Simulation summary

Within DD-r2SCANH with spin-orbit coupling, GaNaTe2 in Cmc21, No. 36 is found to have a smallest vertical gap relative to the band gap E_g, both from DD-r2SCANH of 0.00 eV.
Within DD-r2SCANH, Al2N3Sc in Cmc21, No. 36 is found to have a smallest vertical gap relative to the band gap E_g, both from DD-r2SCANH of 0.00 eV.
CuGaSi2P4 in I-42m was studied in DD-r2SCANH with spin-orbit coupling, where its smallest vertical gap relative to the band gap E_g, both from DD-r2SCANH equals 0.17 eV.
behierite (BO4Ta) was studied in DD-r2SCANH with spin-orbit coupling, where its smallest vertical gap relative to the band gap E_g, both from DD-r2SCANH equals 0.04 eV.
Ga2GeP4Zn in I-42m, No. 121 was studied in DD-r2SCANH with spin-orbit coupling, where its smallest vertical gap relative to the band gap E_g, both from DD-r2SCANH equals 0.16 eV.
Within DD-r2SCANH with spin-orbit coupling, ZnAl2O4 spinel in Fd-3m is found to have a smallest vertical gap relative to the band gap E_g, both from DD-r2SCANH of 0.00 eV.
ordered In0.75Ga0.25Se0.25S0.75 in Pm, No. 6 was studied in DD-r2SCANH with spin-orbit coupling, where its smallest vertical gap relative to the band gap E_g, both from DD-r2SCANH equals 0.43 eV.
Within DD-r2SCANH with spin-orbit coupling, In2P2Sr in P63/mmc, No. 194 is found to have a smallest vertical gap relative to the band gap E_g, both from DD-r2SCANH of 0.00 eV.
Within DD-r2SCANH with spin-orbit coupling, zinc-blende CdTe is found to have a smallest vertical gap relative to the band gap E_g, both from DD-r2SCANH of 0.00 eV.
Within DD-r2SCANH, Li2O in I41/amd, No. 141 is found to have a smallest vertical gap relative to the band gap E_g, both from DD-r2SCANH of 0.00 eV.
Ag2S3Ti in P31m, No. 157 was studied in DD-r2SCANH with spin-orbit coupling, where its smallest vertical gap relative to the band gap E_g, both from DD-r2SCANH equals 0.11 eV.
Cs2NdReN4 in Pmn21 was studied in DD-r2SCANH (remark: 4f levels left out), where its smallest vertical gap relative to the band gap E_g, both from DD-r2SCANH equals 0.00 eV.